DFT results

When LaFI₂ (R3m) is calculated with SevenNet-0+D3(BJ) (machine-learned potential), the heat of formation is -2.7 eV per atom. We ran r²SCAN-L on Rh₅Pt (P6̄2m) and found that its heat of formation is 0.0 eV per atom. When Cr₃Au₅ (Cmmm) is calculated with PBEsol (remark: not the ground state), the heat of formation is 0.2 eV per atom. When HfSnS3Te (P3m1) is calculated with HSE06 (remark: doubtful: it includes the strain energy of another functional's geometry), the heat of formation is -0.9 eV per atom. When V₃PtB₄ (Pmmm) is calculated with SOGGA (remark: doubtful: it includes the strain energy of another functional's geometry), the heat of formation is -0.8 eV per atom. When ScBiSe₃ (P2₁/m) is calculated with PBEsol, the heat of formation is -1.0 eV per atom. We ran PBEsol on Pb₃SeTe₂ (P3̄m1) and found that its heat of formation is -0.4 eV per atom. When Nb₂Ni₇ (C2/m) is calculated with MACE-MPA-0 (machine-learned potential), the heat of formation is -0.2 eV per atom. We ran r²SCAN+D4 on C₅H₁₀N₁₀S₂ (P1̄) (remark: doubtful: it includes the strain energy of another functional's geometry) and found that its heat of formation is 0.2 eV per atom. We ran PET-MAD-S 1.6 (machine-learned potential) on ordered Mo₀.₅W₀.₅Pt₂ (C2/m) and found that its heat of formation is -0.4 eV per atom. When SrNbS₃ (Pm3̄m) is calculated with BLYP, the heat of formation is -1.4 eV per atom. When C₁₈H₁₂ClN₃O₃ (P1̄) is calculated with rVV10 (remark: doubtful: the cell isn't fully relaxed), the heat of formation is -0.2 eV per atom. We ran r²SCAN on Mg₂Ni₃As (R3̄m) and found that its heat of formation is -0.4 eV per atom. We ran rVV10 on Zr₃Se₂ (I4/mmm) and found that its heat of formation is -1.0 eV per atom. When Mg₂SnHgSe₄ (C2/m) is calculated with PET-OMat-S+D3(BJ) (machine-learned potential), the heat of formation is -0.7 eV per atom. We ran MS0 on BiCl₅ (P6₃/mmc) (remark: doubtful: it includes the strain energy of another functional's geometry) and found that its heat of formation is -0.5 eV per atom. When Hf₄NiPd₇Pb₄ (P4̄3m) is calculated with PBEsol, the heat of formation is -0.4 eV per atom. As measured, Li3N (P6/mmm) has a formation enthalpy of -165 kJ/mol (298 K). When Li₃N (Pm3̄m) is calculated with r²SCAN, the heat of formation is -0.5 eV per atom. We ran optB88-vdW on SrPtBr6 (R-3m) (remark: doubtful: it includes the strain energy of another functional's geometry) and found that its heat of formation is -1.2 eV per atom. We ran PET-OMat-S (machine-learned potential) on V₁₁Ir (Immm) and found that its heat of formation is -0.2 eV per atom. We ran vdW-DF2 on InGa₆P₇ (R3m) (remark: doubtful: it includes the strain energy of another functional's geometry) and found that its heat of formation is -0.3 eV per atom. When NbCo₄Ti₅ (P4/mmm) is calculated with WC (remark: doubtful: it includes the strain energy of another functional's geometry), the heat of formation is -0.3 eV per atom. We ran RPA@r²SCAN on Rh2Ni3 (Immm) (remark: doubtful: it includes the strain energy of another functional's geometry) and found that its heat of formation is 0.1 eV per atom. We ran PBEsol on AgCu3Zn4 (P4/mmm) and found that its heat of formation is -0.1 eV per atom. When C₄H₆N₂Te₂Ge (Pmmn) is calculated with r²SCAN (remark: doubtful: it includes the strain energy of another functional's geometry), the heat of formation is 0.1 eV per atom. We ran PET-OMat-S (machine-learned potential) on Mg₄Pd₃Cd (R3̄m) and found that its heat of formation is -0.6 eV per atom. When RaNiCl₆ (R3̄m) is calculated with r²SCAN, the heat of formation is -1.4 eV per atom. When Ba₂Lu₂O₅ (C2/m) is calculated with r²SCAN, the heat of formation is -3.4 eV per atom. When La₂PdCuO₆ (R3̄) is calculated with mBEEF, the heat of formation is -2.3 eV per atom. We ran r²SCAN on CrRh₂ (Cm) and found that its heat of formation is 0.0 eV per atom. We ran PBEsol on CdPo (F4̄3m) and found that its heat of formation is -0.2 eV per atom. We ran r²SCAN on Cs₄MgAs₂ (R3̄m) and found that its heat of formation is -0.6 eV per atom.